We ran r²SCAN ΔSCF on r²SCAN+rVV10 geometries on a C atom (in C7H9O3Ru; bonded to 3 H and C) of the adsorbed product of the step O-Ru(EtCp)* + O3 → O-Ru(EtCpO3)* (earlier: Ru(EtCp)(dmpd) binds at O-H and loses dmpd as Hdmpd; dmpd = 2,4-dimethylpentadienyl) on α-cristobalite SiO2 (101) with silanol number αOH = 4.9 nm⁻² (single silanols) (surface coverage 0.61 nm⁻²) (remark: not checked against measurements; the product may have lower forms) and found that its core-level C 1s binding-energy shift (relative to C bonded to 3 H and C in gaseous Ru(EtCp)(dmpd), 1.52 Å from its heavy neighbour) is -0.32 eV, its initial-state part of the C 1s shift (relative to C bonded to 3 H and C in gaseous Ru(EtCp)(dmpd), 1.52 Å from its heavy neighbour) is 0.30 eV and its final-state (screening) part of the C 1s shift (relative to C bonded to 3 H and C in gaseous Ru(EtCp)(dmpd), 1.52 Å from its heavy neighbour) is -0.62 eV.